Simulation summary

F8 Hf1 Na3 [#63] (-4.5% biaxial strain in the (010) plane) was studied in DFT (PBE) (remark: doubtful), where its shortest center-to-vertex distance in the Hf coordination polyhedron equals 1.987 Å.